| Formula | Symmetry | System | Method | Volume per atom [Å^3/atom] |
|---|---|---|---|---|
| Mo8Cr2Ta | C2/m | - | HSE06 | 14.9 |
| ZrVCN | R3m | - | SevenNet-l3i5 (machine-learned potential) | 10.7 |
| PdCaAs | P-6m2 | - | r²SCAN | 21.2 |
| ZnPd3 | P63/mmc | - | r²SCAN | 14.6 |
| ordered Ga0.5Al0.5P0.25As0.75 | P3m1 | - | MACE-MPA-0 (machine-learned potential) | 22.9 |
| Si5CSn4 | R3m | (11-20) biaxial strain, ε = -0.5% | r²SCAN | 23.3 |
| Al2CdC | P63/mmc | - | rMS-RPBEl | 14.6 |
| BaSiOSe2 | P212121 | - | r2SCANh | 25.3 |